Simulation summary

According to GGA-PBEsol, MnAu5Sb in P4/mmm has a wavenumber of the lowest-lying optical phonon at the Brillouin zone centre (negative if imaginary) of 49.27 cm^-1. According to MS2, WMoNi2 in P4/mmm has a calculated energy gap of 0.0 eV. At the r2SCAN+D3(BJ) level, AlInSe3 in R3m shows a c13 of 13.82 GPa, a c33 of 44.19 GPa, a c44 of 10.86 GPa and a Voigt-Reuss-Hill Poisson ratio ν_VRH of 0.283. According to MS0, TaW4MoN6 in P-6m2 (+3% biaxial strain in the (11-20) plane) has a DOS within ~0.4 eV of E_F of 0.502 states/eV per atom. At the N12 level, Ti3VSi2N2 in P-3m1 shows a DOS within ~0.4 eV of E_F of 0.521 states/eV per atom. According to r2SCAN meta-GGA, ScTiPbN in P-6m2 has a volume per atom of 16 Å³ per atom. At the MACE-MPA-0 (machine-learned potential) level, Ca2IrInO6 in C2/m (remark: without LO-TO splitting) shows an ω_max(Γ) of 648 cm^-1. According to HSE06 hybrid DFT, TiVPt2Se8 in P2/m (remark: doubtful: it includes the strain energy of another functional's geometry) has a ΔH_f of -0.7 eV atom⁻¹. According to DFT-LDA, BaCaSnBiO6 in F-43m (at 12 GPa) has a DOS within ~0.2 eV of E_F of 0.099 states/eV per atom. At the r2SCAN meta-GGA level, Pd2Pt2Si in Cmmm shows a ΔH_f of -0.5 eV atom⁻¹. At the rev-vdW-DF2 level, TaNb5C3Te6 in Cm shows a DOS within ~0.4 eV of E_F of 0.350 states/eV per atom. According to r2SCAN meta-GGA, Sn3Ge12Pb in P3m1 has an a of 4.187 angstrom, a unit-cell parameter c of 27.55 angstrom, a theoretical density of 5.698 g/cm³, a mean nearest-neighbor separation of 2.526 angstrom, a shortest bond length from Pb to its first coordination sphere of 2.647 angstrom and a maximum first-shell bond length around lead of 2.703 angstrom. According to r2SCAN+D3(BJ), C14H4S12 in P-1 has an a of 6.168 angstrom, a b-axis lattice constant of 6.378 angstrom, a unit-cell parameter c of 12.16 angstrom, a theoretical density of 2.035 g/cm³, a mean nearest-neighbor separation of 1.437 angstrom and a shortest bond length from H to its first coordination sphere of 1.083 angstrom. At the GGA-PBEsol level, Al4BN4P in R3m (at 1 GPa) shows a DOS within ~0.2 eV of E_F of 0.143 states/eV per atom. At the GGA-PBEsol level, RhPt5Ni4 in P4/mmm shows a c33 of 310.1 GPa, a c44 of 137.5 GPa, a maximum atom-resolved spin moment of 0.686 Bohr magnetons, a Voigt-Reuss-Hill Poisson ratio ν_VRH of 0.320, a polycrystalline longitudinal elastic wave velocity v_l of 4.872 km s⁻¹ and an isotropic aggregate V_S of 2.508 km s⁻¹. At the GGA-PBEsol level, Sc2CoRh3Sn2 in Fmmm (+3% uniaxial strain along [100]) shows a volume per atom of 16 Å³ per atom.